Computed values

With vdW-DF3-opt2, we obtain for Ni2TaAl (Fm-3m) an enthalpy of formation of -0.5 eV per atom. Calculations on LaOs4Sb12 (Im-3) with RPBE yield an enthalpy of formation of -0.2 eV per atom. Calculations on NaBa<sub>2</sub>Cu<sub>3</sub>S<sub>5</sub> (C2/m) with optB86b-vdW yield an enthalpy of formation of -1.1 eV per atom. Calculations on InSb with PET-OMat (a learned potential that was trained on PBE), at its own relaxed structure and not DFT's yield an enthalpy of formation of -0.1 eV per atom. As measured, InSb (F-43m) has a formation enthalpy of -0.158 eV/atom (zincblende, 300 K). Calculations on Ba<sub>3</sub>Bi<sub>2</sub>TeO<sub>9</sub> (P-3c1) with SCAN yield an enthalpy of formation of -2.1 eV per atom. Calculations on GaBr<sub>3</sub> (P2<sub>1</sub>/c) with revPBE (remark: it relaxed far from the starting structure) yield an enthalpy of formation of -0.9 eV per atom. In experiments on GaBr3 (phase not stated), the formation enthalpy is -92.4 kcal/mol, or -1 eV/atom (298 K). With HSEsol, we obtain for Pd<sub>2</sub>TiIn (Fm-3m) an enthalpy of formation of -0.7 eV per atom. Calculations on Cs<sub>2</sub>Hg<sub>3</sub>S<sub>4</sub> (Ibam) with r²SCAN yield an enthalpy of formation of -0.7 eV per atom.